Computed values

Formula  System  Functional  Remark  Result  expt.
VB2 in contact with GaN(10-10)  -  r2SCAN with HSE06 band edges  this method failed its lab check  electron barrier 0.43 eV; hole barrier 2.72 eV  -
Ta(111)/monolayer HfSe2  -  r2SCAN+rVV10 with HSE06 band edges  this method failed a lab check: a barrier's change between two contacts, against spectra  electron barrier 0.259 eV; hole barrier 0.877 eV  -
RhSn in contact with Ge(110)  -  r2SCAN with HSE06 band edges  this method failed its lab check  electron barrier 0.65 eV; hole barrier 0.00 eV  -
Sb in contact with InGaP2(001)  -  r2SCAN with HSE06 band edges  this method failed a lab check: a barrier's change between two contacts on one III–V crystal; this method failed a lab check: a barrier's change between two nitrides or other such compounds on Si or Ge  electron barrier 0.87 eV; hole barrier 0.86 eV  -
Sr(001) coating on scheelite-structured SrMoO4(001)  -  r2SCAN+rVV10 with HSE06 band edges  -  electron barrier 0.48 eV  -
Se in place of Si at the interface of NiSi(100) on Si(111)  1.3×10¹⁴ per cm²  hybrid DFT (HSE06)  an idealized interface; the same calculation in r2SCAN failed its lab check  electron barrier 0.41 eV; hole barrier 0.74 eV  -
Sb in contact with InGaAs2(110)  -  r2SCAN with HSE06 band edges  this method failed a lab check: a barrier's change between two contacts on one III–V crystal; this method failed a lab check: a barrier's change between two nitrides or other such compounds on Si or Ge  electron barrier 0.07 eV; hole barrier 0.45 eV  -
CoSi(110) (P2_13)/AgGaS2(101) (I-42d) contact  -  r2SCAN+rVV10 with HSE06 band edges  this method failed a lab check: a barrier's change between two metals on one substrate  electron barrier 0.72 eV; hole barrier 1.55 eV  -
ZrB12 in contact with CdS(000-1)  -  r2SCAN with HSE06 band edges  this method failed its lab check  electron barrier -0.11 eV; hole barrier 2.28 eV  -
Sr in contact with CdS(0001)  -  r2SCAN with HSE06 band edges  this method failed a lab check: a barrier's change between two contacts on one III–V crystal; this method failed a lab check: a barrier's change between two nitrides or other such compounds on Si or Ge  electron barrier 1.75 eV; hole barrier 0.41 eV  -
C(0001) (P6_3/mmc)/HfO2(10-1) (P2_1/c) contact  -  r2SCAN+rVV10 with HSE06 band edges  this method failed a lab check: a barrier's change between two metals on one substrate  electron barrier 2.71 eV; hole barrier 2.95 eV  the interface of C with HfO2: conduction band offset 2.7 eV (in size, 120 C ALD film on H-terminated diamond), valence band offset 2.6 eV (C's edge is the higher, 120 C ALD film on H-terminated diamond)
MoNi4 on BAs(001)  -  r2SCAN with HSE06 band edges  this method failed its lab check  electron barrier 1.33 eV; hole barrier 0.43 eV  -
I4/mmm TiH2(112) on Ia-3d Gd3Ga5O12(110)  -  r2SCAN+rVV10 with HSE06 band edges  this method failed a lab check: a barrier's change between two metals on one substrate; 4f levels left out  electron barrier 1.36 eV; hole barrier 3.84 eV  -
Rh3Se8 on Si(001)  -  r2SCAN with HSE06 band edges  this method failed its lab check  electron barrier 0.23 eV; hole barrier 0.89 eV  -
Ta2GaC(0001) (P6_3/mmc)/Ag2SeO4(001) (Fddd) contact  -  r2SCAN+rVV10 with HSE06 band edges  this method failed a lab check: a barrier's change between two metals on one substrate  electron barrier 0.29 eV; hole barrier 1.74 eV  -
MoIr in contact with 3C-SiC(001)  -  r2SCAN with HSE06 band edges  this method failed its lab check  electron barrier 0.68 eV; hole barrier 1.55 eV  -
Ir(001) coating on bismite-structured Bi2O3(−101)  -  r2SCAN+rVV10 with HSE06 band edges  -  electron barrier 1.80 eV  -
HfSi2 in contact with Si(001), with H segregated at the interface  -  r2SCAN with HSE06 band edges  this method failed its lab check  electron barrier 0.23 eV; hole barrier 0.89 eV  -
ScGe on Ge(111)  -  r2SCAN with HSE06 band edges  -  electron barrier 0.54 eV; hole barrier 0.11 eV  -
Cr(110) (Im-3m)/RbAu(110) (Pm-3m) contact  -  r2SCAN+rVV10 with HSE06 band edges  this method failed a lab check: a barrier's change between two metals on one substrate  electron barrier -0.10 eV; hole barrier 0.28 eV  -
CuAu(101) coating on C(001) (diamond type)  -  r2SCAN+rVV10 with HSE06 band edges  -  electron barrier 4.43 eV  -
LaPb3 in contact with InGaP2(110)  -  r2SCAN with HSE06 band edges  this method failed its lab check  electron barrier 0.90 eV; hole barrier 0.84 eV  -
YB2 in contact with O-terminated diamond(001)  -  r2SCAN with HSE06 band edges  this method failed its lab check  electron barrier 4.72 eV; hole barrier 0.58 eV  -
Fd-3m LuIr2(100) on P21 HfZrO4(001) [ferroelectric hafnia (100)]  -  r2SCAN+rVV10 with HSE06 band edges  this method failed a lab check: a barrier's change between two metals on one substrate  electron barrier 1.36 eV; hole barrier 4.36 eV  -